Simulation summary

With ωB97M-V/C-PCM//B3LYP-D4, we obtain for the aqueous cleavage of the Ge-Si bond of Ge(SiH3)2F-SiH3 (a cluster model of SiGe) by OH⁻ (3 further explicit waters, etchant at 1 mol/L, associative path) (remark: this method missed its lab check; the change with temperature is unreliable; ωB97M-V's barriers for Ge and SiGe are far above those from measured etch rates) a lg(k/s⁻¹) per bond from Eyring theory at 80 °C and c(etchant) = 1 mol/L of -2.0.

With LC-ωPBE-D3(BJ)/SMD//B3LYP-D4, we obtain for the HCl-assisted H2O2 oxidation of the Si-Si bond of the Si model cluster SiH2(SiH3)-SiH3 in aqueous solution (concerted oxidation pathway, 3 extra explicit waters, 1 mol L⁻¹ pre-associated etchant) (remark: this method missed its lab check; the change with temperature is unreliable) a common logarithm of the transition-state theory (TST) rate per bond per second with 1 molar pre-associated etchant at 80 °C of -10.8.

With LC-ωPBE-D3(BJ)/SMD//B3LYP-D4, we obtain for the cleavage by aqueous HCl of the Ti–N bond in a TiF3-NH2 cluster modeling the oxidized surface of titanium nitride (1 M pre-complexed etchant, +3 explicit H2O, new metal-ligand bond forms first) (remark: this method missed its lab check; the change with temperature is unreliable; the metal has fewer neighbors than in many solids, so may react far more easily than its film; the metal may hold too few waters; ωB97M-V's barriers on metals are below measured ones) a common logarithm of the transition-state theory (TST) rate per bond per second with 1 molar pre-associated etchant at 80 °C of 3.2.

Calculations on the aqueous cleavage of the Si-O bond of Si-OH at a corner of the cube Si8O12, whose other corners bear H (a cluster model of SiO2) by H3PO4 (3 extra explicit H2O, [etchant] = 1 M, associative pathway) with ωB97M-V/C-PCM//B3LYP-D4 (remark: this method missed its lab check; the change with temperature is unreliable; a structure keeps a stray imaginary mode; the vibrations don't confirm a saddle) yield a lg(k/s⁻¹) per bond from Eyring theory at 80 °C and c(etchant) = 1 mol/L of -1.6 and a lg(k/s⁻¹) per bond from Eyring theory at 160 °C and c(etchant) = 1 mol/L of -1.1.

Calculations on water-induced Zr–O bond scission in aqueous Zr(OH)3-OZr(OH)3 (a molecular model of ZrO2) (model with 4 extra explicit waters, bond hydrolysis in pure water) with PBE0-D3(BJ)/SMD//B3LYP-D4 (remark: this method missed its lab check; the change with temperature is unreliable; the metal has fewer neighbors than in many solids, so may react far more easily than its film; the metal may hold too few waters; ωB97M-V's barriers on metals are below measured ones; forms with a further bridge, which can be much lower, were left out) yield a log10 of the per-bond transition state theory rate in s⁻¹ at 80 °C in pure H2O of 6.1 and a log10 of the per-bond transition state theory rate in s⁻¹ at 160 °C in pure H2O of 7.3.

With ωB97M-V/C-PCM//B3LYP-D4, we obtain for the Si(NH2)2(OH)-NHSiH3 + HF reaction in water (Si–N bond breaking, silicon nitride cluster model) (2 extra explicit H2O, [etchant] = 1 M, associative pathway) (remark: this method missed its lab check; the change with temperature is unreliable; probably overstates the barrier, as another protonated group would leave first; a deeper minimum may come first, from which it would be higher; ωB97M-V's Si-N barriers are far below those from measured etch rates) a lg(k/s⁻¹) per bond from Eyring theory at 80 °C and c(etchant) = 1 mol/L of 4.0.

With PBE0-D3(BJ)/SMD//B3LYP-D4, we obtain for water-induced Al–As bond scission in aqueous Al(OH)2(H2O)-AsH2 (a molecular model of AlAs) (model with 3 extra explicit waters, bond hydrolysis in pure water) (remark: this method missed its lab check; the change with temperature is unreliable; the metal has fewer neighbors than in many solids, so may react far more easily than its film; the metal may hold too few waters; ωB97M-V's barriers on metals are below measured ones) a log10 of the per-bond transition state theory rate in s⁻¹ at 80 °C in pure H2O of 6.5 and a log10 of the per-bond transition state theory rate in s⁻¹ at 160 °C in pure H2O of 7.6.

With ωB97M-V/C-PCM//B3LYP-D4, we obtain for the aqueous cleavage of the Si-O bond of Si(CH3)F2-OSiH3 (a cluster model of a low-k organosilicate) by HF2⁻ (3 further explicit waters, etchant at 1 mol/L, associative path) (remark: this method missed its lab check; the change with temperature is unreliable; the vibrations don't confirm a saddle) a lg(k/s⁻¹) per bond from Eyring theory at 80 °C and c(etchant) = 1 mol/L of 2.9.

Calculations on the GeH3-SiH3 + ClO⁻ reaction in aqueous solution (Ge–Si bond oxidation, SiGe cluster model) (microsolvated by 3 additional waters, 1 mol/L etchant, concerted oxidation) with PBE0-D3(BJ)/SMD//B3LYP-D4 (remark: this method missed its lab check; the change with temperature is unreliable; only the oxidant's O transfer was searched, and its Cl transfer may be much faster; ωB97M-V's barriers for Ge and SiGe are far above those from measured etch rates) yield a lg(k/s⁻¹) per bond from Eyring theory at 80 °C and c(etchant) = 1 mol/L of 3.4.

With LC-ωPBE-D3(BJ)/SMD//B3LYP-D4, we obtain for acidic Zr–O hydrolysis (cluster: Zr(OH)F2-OZr(OH)3, model for: ZrO2, etchant: aq. H3O⁺) (3 more waters included explicitly, 1 mol dm⁻³ etchant, proceeds by hydrolysis) (remark: this method missed its lab check; the change with temperature is unreliable; the metal has fewer neighbors than in many solids, so may react far more easily than its film; the metal may hold too few waters; ωB97M-V's barriers on metals are below measured ones; forms with a further bridge, which can be much lower, were left out) a lg(k/s⁻¹) per bond from Eyring theory at 80 °C and c(etchant) = 1 mol/L of 4.8 and a lg(k/s⁻¹) per bond from Eyring theory at 160 °C and c(etchant) = 1 mol/L of 6.2.

Calculations on the aqueous cleavage of the Si-F bond of Si(SiH3)3-F (a cluster model of silicon after a halogen's etch) by water (1 further explicit water, in pure water, direct path with no adduct) with ωB97M-V/C-PCM//B3LYP-D4 (remark: this method missed its lab check; the change with temperature is unreliable) yield a log10 of the per-bond transition state theory rate in s⁻¹ at 80 °C in pure H2O of -3.8 and a log10 of the per-bond transition state theory rate in s⁻¹ at 160 °C in pure H2O of -2.1.

Calculations on the aqueous cleavage of the Ge-Si bond of Ge(SiH3)2(OH)-SiH3 (a cluster model of SiGe) by OH⁻ with N(CH3)4⁺ (3 further explicit waters, etchant at 1 mol/L, its parts already together, associative path) with r2SCAN-D4/SMD//B3LYP-D4 (remark: this method missed its lab check; the change with temperature is unreliable; ωB97M-V's barriers for Ge and SiGe are far above those from measured etch rates) yield a common logarithm of the transition-state theory (TST) rate per bond per second with 1 molar pre-associated etchant at 80 °C of -1.6.

With PBE0-D3(BJ)/SMD//B3LYP-D4, we obtain for the aqueous oxidation of the Si-Si bond of SiF-Si across the dimer of a nine-atom cage cut from Si(100) and capped with H (a cluster model of silicon) by HO2⁻ (3 further explicit waters, etchant at 1 mol/L, multistep oxidation) (remark: this method missed its lab check; the change with temperature is unreliable; rough, as its top isn't a saddle) a lg(k/s⁻¹) per bond from Eyring theory at 80 °C and c(etchant) = 1 mol/L of 6.9.

Calculations on the aqueous reaction of HF plus H3O⁺ with BF2-OSi(OH)3 (a cluster representing borosilicate glass) that breaks the B-O bond (associative reaction path, 1 M etchant as a preformed complex, 3 added explicit waters) with ωB97M-V/SMD//B3LYP-D4 (remark: this method missed its lab check; rough, as its top isn't a saddle) yield a common logarithm of the transition-state theory (TST) rate per bond per second with 1 molar pre-associated etchant at 25 °C of 1.4.

Calculations on the aqueous cleavage of the Cd-Se bond of Cd(OH)(H2O)2-SeH (a cluster model of CdSe) by HCl (3 further explicit waters, etchant at 1 mol/L, its parts already together, a path on which the metal first binds the new group) with r2SCAN-D4/SMD//B3LYP-D4 (remark: this method missed its lab check; the change with temperature is unreliable; the metal has fewer neighbors than in many solids, so may react far more easily than its film; the metal may hold too few waters; ωB97M-V's barriers on metals are below measured ones) yield a common logarithm of the transition-state theory (TST) rate per bond per second with 1 molar pre-associated etchant at 80 °C of 5.5.

With r2SCAN-D4/SMD//B3LYP-D4, we obtain for the Ge–H bond of the SiGe model cluster Ge(SiH3)3–H oxidized by aqueous H2O2 in the presence of HCl (concerted oxidation pathway, 3 extra explicit waters, 1 mol L⁻¹ pre-associated etchant) (remark: this method missed its lab check; the change with temperature is unreliable; ωB97M-V's barriers for Ge and SiGe are far above those from measured etch rates) a common logarithm of the transition-state theory (TST) rate per bond per second with 1 molar pre-associated etchant at 80 °C of 0.4.

With r2SCAN-D4/SMD//B3LYP-D4, we obtain for the breaking of the Hf-O bond in a cluster model of HfO2, Hf(OH)3-OHf(OH)3, on reaction with H2PO4⁻ in the aqueous phase (microsolvated by 3 extra waters, 1 mol/L etchant, metal binds the entering ligand first) (remark: this method missed its lab check; the change with temperature is unreliable; the metal has fewer neighbors than in many solids, so may react far more easily than its film; the metal may hold too few waters; ωB97M-V's barriers on metals are below measured ones; forms with a further bridge, which can be much lower, were left out) a lg(k/s⁻¹) per bond from Eyring theory at 80 °C and c(etchant) = 1 mol/L of 7.2 and a lg(k/s⁻¹) per bond from Eyring theory at 160 °C and c(etchant) = 1 mol/L of 8.4.

With ωB97M-V/C-PCM//B3LYP-D4, we obtain for Si–Si bond cleavage in the silicon cluster model SiH2(OH)-SiH3 by OH⁻ in the presence of N(CH3)4⁺ in aqueous solution (associative reaction path, 1 M etchant as a preformed complex, 3 added explicit waters) (remark: this method missed its lab check; the change with temperature is unreliable) a common logarithm of the transition-state theory (TST) rate per bond per second with 1 molar pre-associated etchant at 80 °C of 5.3.

With ωB97M-V/C-PCM//B3LYP-D4, we obtain for Si–N bond cleavage by H3PO4 together with H3O⁺ in the silicon nitride cluster model Si(NH2)2F-N(SiH3)2 in aqueous solution (associative reaction path, 1 M etchant as a preformed complex, 3 added explicit waters) (remark: this method missed its lab check; the change with temperature is unreliable; probably overstates the barrier, as another protonated group would leave first; ωB97M-V's Si-N barriers are far below those from measured etch rates) a common logarithm of the transition-state theory (TST) rate per bond per second with 1 molar pre-associated etchant at 80 °C of 6.8 and a common logarithm of the transition-state theory (TST) rate per bond per second with 1 molar pre-associated etchant at 160 °C of 7.7.

With r2SCAN-D4/SMD//B3LYP-D4, we obtain for aqueous hydrolysis of the silicon–nitrogen bond by H2O in silicon nitride modeled as the Si(NH2)3-NH2 cluster (1 M etchant, no further explicit water, associative path) (remark: this method missed its lab check; the change with temperature is unreliable; ωB97M-V's Si-N barriers are far below those from measured etch rates) a log10 of the per-bond transition state theory rate in s⁻¹ at 80 °C in pure H2O of -1.6 and a log10 of the per-bond transition state theory rate in s⁻¹ at 160 °C in pure H2O of 0.3.

With PBE0-D3(BJ)/SMD//B3LYP-D4, we obtain for the aqueous cleavage of the Si-N bond of Si(SiH3)2(NH2)-NHSiH3 (a cluster model of silicon-rich nitride) by F⁻ (3 further explicit waters, etchant at 1 mol/L, associative path) (remark: this method missed its lab check; the change with temperature is unreliable; rough, as its top isn't a saddle; ωB97M-V's Si-N barriers are far below those from measured etch rates) a lg(k/s⁻¹) per bond from Eyring theory at 80 °C and c(etchant) = 1 mol/L of -1.1.

With ωB97M-V/C-PCM//B3LYP-D4, we obtain for the aqueous cleavage of the Zr-O bond of Zr(OH)3-OZr(OH)3 (a cluster model of ZrO2) by H2O2 (keeping its O-O bond) (3 further explicit waters, etchant at 1 mol/L, a path on which the metal first binds the new group) (remark: this method missed its lab check; the change with temperature is unreliable; the metal has fewer neighbors than in many solids, so may react far more easily than its film; the metal may hold too few waters; ωB97M-V's barriers on metals are below measured ones; forms with a further bridge, which can be much lower, were left out) a lg(k/s⁻¹) per bond from Eyring theory at 80 °C and c(etchant) = 1 mol/L of 4.7.

With PBE0-D3(BJ)/SMD//B3LYP-D4, we obtain for Ge–Ge bond cleavage by water in the Ge cluster model GeH2(GeH3)-GeH3 in the aqueous phase (direct path (no adduct), 1 extra explicit water, pure water) (remark: this method missed its lab check; the change with temperature is unreliable; a lower path may exist; ωB97M-V's barriers for Ge and SiGe are far above those from measured etch rates) a log10 of the per-bond transition state theory rate in s⁻¹ at 80 °C in pure H2O of -15.8 and a log10 of the per-bond transition state theory rate in s⁻¹ at 160 °C in pure H2O of -11.6.

With ωB97M-V/C-PCM//B3LYP-D4, we obtain for the breaking of the Y-O bond in a cluster model of Y2O3, YCl2(H2O)-OY(OH)2(H2O), on reaction with HF2⁻ in the aqueous phase (microsolvated by 3 extra waters, 1 mol/L etchant, metal binds the entering ligand first) (remark: this method missed its lab check; the metal has fewer neighbors than in many solids, so may react far more easily than its film; the metal may hold too few waters; ωB97M-V's barriers on metals are below measured ones; forms with a further bridge, which can be much lower, were left out) a lg(k/s⁻¹) per bond from Eyring theory at 25 °C and c(etchant) = 1 mol/L of 1.8.

Calculations on the aqueous cleavage of the In-As bond of In(OH)2(H2O)-AsH2 (a cluster model of InAs) by OH⁻ (2 further explicit waters, etchant at 1 mol/L, hydrolysis) with ωB97M-V/C-PCM//B3LYP-D4 (remark: this method missed its lab check; the change with temperature is unreliable; the metal has fewer neighbors than in many solids, so may react far more easily than its film; the metal may hold too few waters; ωB97M-V's barriers on metals are below measured ones) yield a lg(k/s⁻¹) per bond from Eyring theory at 80 °C and c(etchant) = 1 mol/L of -3.4.

With PBE0-D3(BJ)/SMD//B3LYP-D4, we obtain for the oxidation by H2O2 in water of the Si-C bond of Si(OH)2F-CH2SiH3, a molecular model of SiC or SiCO (3 more waters included explicitly, 1 mol dm⁻³ etchant, oxidation proceeds stepwise) (remark: this method missed its lab check; the change with temperature is unreliable) a lg(k/s⁻¹) per bond from Eyring theory at 80 °C and c(etchant) = 1 mol/L of -7.8.

Calculations on aqueous Ge-O scission with F⁻ as the etching species (Ge(OH)3-OGe(OH)3 cluster for GeO2) (4 extra explicit H2O, [etchant] = 1 M, associative pathway) with r2SCAN-D4/SMD//B3LYP-D4 (remark: this method missed its lab check; the change with temperature is unreliable) yield a lg(k/s⁻¹) per bond from Eyring theory at 80 °C and c(etchant) = 1 mol/L of 5.5.

With PBE0-D3(BJ)/SMD//B3LYP-D4, we obtain for oxidation of the Si-Si bond of SiH(OH)2-SiH3 (Si cluster model) by H2O2(aq) with F⁻(aq) (stepwise oxidation by 1 molar preassociated etchant with 3 added explicit waters) (remark: this method missed its lab check; the change with temperature is unreliable) a common logarithm of the transition-state theory (TST) rate per bond per second with 1 molar pre-associated etchant at 80 °C of 3.4.

Calculations on the aqueous oxidation of the Si-Sb bond of SiF3-SbH2 (a cluster model of antimony-doped silicon) by peracetic acid (3 further explicit waters, etchant at 1 mol/L, multistep oxidation) with r2SCAN-D4/SMD//B3LYP-D4 (remark: this method missed its lab check; the change with temperature is unreliable) yield a lg(k/s⁻¹) per bond from Eyring theory at 80 °C and c(etchant) = 1 mol/L of 6.5.

With ωB97M-V/C-PCM//B3LYP-D4, we obtain for the aqueous cleavage of the Ge-O bond of Ge(OGeH3)(OH)2-OGeH3 (a cluster model of GeO2) by H2O2 (keeping its O-O bond) (3 further explicit waters, etchant at 1 mol/L, associative path) (remark: this method missed its lab check; the change with temperature is unreliable) a lg(k/s⁻¹) per bond from Eyring theory at 80 °C and c(etchant) = 1 mol/L of 2.5.

With ωB97M-V/C-PCM//B3LYP-D4, we obtain for the aqueous oxidation of the Si-Si bond of SiH(SiH3)F-SiH3 (a cluster model of silicon) by H2O2 with NH3 (3 further explicit waters, etchant at 1 mol/L, its parts already together, multistep oxidation) (remark: this method missed its lab check; the change with temperature is unreliable) a common logarithm of the transition-state theory (TST) rate per bond per second with 1 molar pre-associated etchant at 80 °C of 5.2.

Calculations on aqueous Al-O scission with H3PO4 as the etching species (Al(OH)2(H2O)-OAl(OH)2(H2O) cluster for Al2O3) (microsolvated by 3 extra waters, 1 mol/L etchant, metal binds the entering ligand first) with r2SCAN-D4/SMD//B3LYP-D4 (remark: this method missed its lab check; the metal has fewer neighbors than in many solids, so may react far more easily than its film; the metal may hold too few waters; ωB97M-V's barriers on metals are below measured ones; forms with a further bridge, which can be much lower, were left out) yield a lg(k/s⁻¹) per bond from Eyring theory at 25 °C and c(etchant) = 1 mol/L of 4.8.